PbTiO3 in its perovskite form ((111) thin film, -2% in-plane biaxial strain, Cm symmetry) was studied in LDA (remark: not checked against measurements; functionals give different space groups; one mode may be slightly unstable), where its strain energy E_strain relative to the zero-stress cell equals 35.5 meV per formula unit and its mean of the two in-plane principal stresses (tension taken as positive) equals -4.8 GPa.